First-principles data

| Crystal | Space group | System | Theory | Result |
|---|---|---|---|---|
| La$_2$Y$_2$O | #123 | yttrium-site lutetium (Lu$_{Y}$) (14-fold site), sublattice concentration 1/12 | PBEsol | electronic density of states near the Fermi level (within about 0.4 eV) 0.985 states/eV per atom |
| D022 VPt$_3$ | #139 | platinum-site gold (Au$_{Pt}$) (site 1 of 2), sublattice concentration 1/24 | PBEsol | electronic density of states near the Fermi level (within about 0.4 eV) 0.894 states/eV per atom; spin polarization around the Fermi energy 20.40 %; total magnetic moment per cell 4.381 μ_B; largest on-site spin moment 0.671 μ_B |